crystal & system & method & theoretical widest gap near the Fermi level [eV] & theoretical gap between filled and empty levels [eV] \\
\hline
Bi$_2$Se$_2$Te & 2D form & N12-SX & 1.559 & 1.559 \\